{"formula": "GaN", "case": "ruthenium in an interstitial position, net spin 0 μB at charge +2 and 1 μB at charge +1", "xc": "HISS", "remark": "one charge is never the lowest (negative U); such values missed their lab check", "energy released on relaxing charge state +2 from the equilibrium geometry of charge state +1 to its own [eV]": 1.00, "dimensionless Huang–Rhys coupling constant S for the defect relaxing in charge state +2 from its charge +1 geometry": 26, "effective phonon energy ħΩ in charge state +2, along the +2/+1 configuration coordinate [meV]": 36, "energy released on relaxing charge state +1 from the equilibrium geometry of charge state +2 to its own [eV]": 0.95, "dimensionless Huang–Rhys coupling constant S for the defect relaxing in charge state +1 from its charge +2 geometry": 25, "effective phonon energy ħΩ in charge state +1, along the +2/+1 configuration coordinate [meV]": 34}
{"formula": "the gas-phase dissociative ionization e⁻ + MeC≡CMe → CH3CCCH2 + H⁺ + 2 e⁻", "case": "parent molecule: 2-butyne", "xc": "PBE0-D3(BJ)//ωB97X-D3(BJ)", "thermochemical threshold at 0 K [eV]": 17.26}
{"formula": "monoclinic Ga2O3", "case": "substitutional nickel impurity at the gallium site, on the Ga site with 6 O neighbours at a mean 2.00 Å, net spin 0 μB at charge +1 and 1 μB at charge 0", "xc": "DFT-r2SCAN", "mass-weighted atomic displacement between the relaxed +1 and 0 charge states [amu^½ Å]": 1.60, "largest single-atom relaxation between charge states +1 and 0 [Å]": 0.16}
{"formula": "α-quartz SiO2", "case": "interstitial oxygen, net spin 1 μB at charge -1 and 0 μB at charge -2, in a metastable form at charge -1", "xc": "HISS", "remark": "such values missed their lab check", "full width at half maximum of the emission band at 0 K for electron capture at charge -1 [eV]": 0.76, "emission FWHM at 0 K for hole capture in charge state -2 [eV]": 0.68}
{"formula": "amorphous In-Zn mixed oxide with a molar In-to-Zn ratio of 2:1", "case": "In atom (bonded to 6 O at 2.09 to 2.57 Å), defect-free, quenched sample 2", "xc": "HSE06 on r2SCAN geometries", "remark": "such values missed their lab check, which had only other elements; a learned potential made the glass", "C_Q (e²qQ/h) of ¹¹⁵In [MHz]": -193}
{"formula": "NH2- and NH-covered beta-phase Si3N4(0001) (6.0 and 6.0 per nm², respectively)", "case": "N atom (in C4H14N3Zr; bonded to 2 H and Zr; accepting an H bond from N) of the adsorbed product of the step N-Zr(NMe2)3* + NH3 → N-Zr(NH2)(NMe2)2* + HNMe2 (earlier: Zr(NMe2)4 binds at N-H and loses NMe2 as HNMe2), coverage 0.67 per nm²", "xc": "HSE06 ΔSCF on r2SCAN+rVV10 geometries", "remark": "its lab check passed, but had no case like this; the product may have lower forms", "BE(N 1s) relative to E_vac of the surface prior to adsorption (single-line experimental calibration) [eV]": 401.06, "N 1s binding energy shift relative to the substrate peak [eV]": 0.62}
{"formula": "OH_S in free-standing monolayer 1T-SnS2", "xc": "r2SCAN+rVV10", "remark": "depends on the cell's size; not checked against measurements", "formation energy when neutral (from O2 gas, H2 gas and α-S) [eV]": -1.60}
{"formula": "the aqueous cleavage of the Si-N bond of Si(NH2)2(OH)-NHSiH3 (a cluster model of silicon nitride) by OH⁻ with N(CH3)4⁺", "case": "3 further explicit waters, etchant at 1 mol/L, its parts already together, associative path", "xc": "ωB97M-V/SMD//B3LYP-D4", "remark": "this method missed its lab check", "Eel(product complex) − Eel(separated reactants) [kJ mol⁻¹]": -93.1}